| Crystal | System | Theory | Remark | Result |
|---|---|---|---|---|
| amorphous Ta58Bi19Ti16Hf7 oxide | - | r2SCAN+rVV10 | a learned potential made the glass | Cahill-Pohl minimum thermal conductivity at 300 K 0.75 W/m·K; Cahill minimum lattice thermal conductivity κ_min at high temperature 0.80 W/m·K; speed of sound (longitudinal) 3.98 km s⁻¹; transverse speed of sound 2.12 km s⁻¹ |
| amorphous Ge33In11Te56 | - | r2SCAN with HSE06's shift | a learned potential made the glass; this method failed a lab check: Tauc gap, between like materials | theoretical optical gap E_opt from Tauc extrapolation 0.400 eV |
| a-InSnAlZnOx (In:Sn:Al:Zn = 47:28:18:7) | - | DFT (r2SCAN) | a learned potential made the glass | dielectric constant κ (static) 15.098 |
| a-GaO (atomic ratio Ga:O = 40:60) | O interstitial, ⟨…⟩ over sites | hybrid DFT (HSE06) | this method missed its lab check; a learned potential made the glass; only 3 of 6 sites gave a value | Et − EV, vertical transition 0 → +1 0.02 eV; vertical transition level (0 → +1), depth below the conduction band minimum 3.74 eV |
| a-Si-Al-O-N (cation ratio Si:Al = 70:30, N/(N+O) = 0.26) | - | r2SCAN+rVV10 | a learned potential made the glass | high-frequency dielectric constant 2.81; static dielectric constant κ 6.13 |
| amorphous Hf76La14Al10 oxide | - | r2SCAN with HSE06's shift | a learned potential made the glass | theoretical optical gap E_opt from Tauc extrapolation 5.539 eV; n(633 nm) 2.047 |
| a-GaInSnZnOx (Ga:In:Sn:Zn = 29:29:29:13) | - | r2SCAN+rVV10 | a learned potential made the glass | high-frequency dielectric constant 4.21; static dielectric constant κ 15.3 |
| amorphous Hf56Si30Al14 oxide | - | DFT (r2SCAN) | a learned potential made the glass | dielectric constant κ (static) 11.353 |